* NbMoO4 (I4_1md): r2SCAN+U energy by which the lowest altermagnetic ordering is favored over its best non-AM competitor -5.9 meV per magnetic atom